{"compound": "Q³ α-cristobalite SiO2(101) surface (4.9 SiOH nm⁻²)", "system": "band of the bend of CH bonded to two C and Ru (mixed with the C-C stretch of CH bonded to two C and Ru; the 4th highest in wavenumber of 5 such; 2 modes per cell) at the reacting site before the step O-Ru(C5H5)* + H2O + H2O → O-Ru(OH)* + CpH + H2O (earlier: RuCp2 binds at O-H and loses Cp as CpH), simulation cell of 1.6 nm²", "method": "r2SCAN+rVV10", "fraction of the band's vibrational character from the assigned motion [%]": 52}